transition-state theory on r2SCAN+rVV10 predicts that the etch step (*O)3Si(OH) + HF(g) + H2O(g) → (*O)2SiF(OH) + *OH + H2O(g) (HF breaking the Si-O back bond, with H2O as the proton's relay) on amorphous SiO2 with 1.4 free OH per nm² (at the Si that starts bonded to O at 1.62, O at 1.63, O at 1.65 and O at 1.66 Å, whose 1.66 Å bond breaks, 1.45 nm² cell) (remark: this method missed its lab check on barriers; one patch of a glass that a learned potential made; one site of one small amorphous model; the surface is metastable, as it has a lower form) has a log10 of the rate constant in s⁻¹ for reaction from the adsorbed state at 25 °C of 2.8, a log10 of the rate constant in s⁻¹ for reaction from the adsorbed state at 250 °C of 6.7 and a log10 of the rate constant in s⁻¹ for reaction from the adsorbed state at 600 °C of 8.7.
transition-state theory on rev-vdW-DF2//r2SCAN+rVV10 predicts that the etch step (*Ge)GeF3 + *Ge-F → *Ge + *Ge + GeF4(g) (GeF4 leaving, with a neighbour's F; once the site has reacted with 2 F2) on Ge(110), with one F on each top Ge atom (1.36 nm² cell) (remark: r2SCAN+rVV10 missed its lab check on barriers) has a lg(k/s⁻¹) for surmounting the energy barrier at 25 °C of -0.3, a lg(k/s⁻¹) for surmounting the energy barrier at 250 °C of 5.3 and a lg(k/s⁻¹) for surmounting the energy barrier at 600 °C of 8.3.
transition-state theory on r2SCAN+rVV10 gives the reaction Al-N-H* + Ti(NMe2)4 → Al-N-Ti(NMe2)3* + HNMe2 (next cycle's ligand exchange; following N-H* + AlMe3 → N-AlMe2* + CH4 and then N-AlMe2* + NH3 → N-AlMe(NH2)* + CH4 and then N-AlMe(NH2)* + NH3 → N-Al(NH2)2* + CH4; the grafted Al is bonded to one N and two NH2 of the surface) on NH<sub>2</sub>/NH-terminated β-Si<sub>3</sub>N<sub>4</sub>(0001) (6.0 and 6.0 nm⁻², respectively) (computational cell spanning 1.50 nm^2) (remark: this method missed its lab check on barriers) a log10 of the rate constant (s⁻¹) for reaction from the adsorbed state at 100 °C of 4.5, a log10 of the rate constant (s⁻¹) for reaction from the adsorbed state at 200 °C of 6.1, a log10 of the rate constant (s⁻¹) for reaction from the adsorbed state at 300 °C of 7.1 and a log10 of the rate constant (s⁻¹) for reaction from the adsorbed state at 400 °C of 7.8.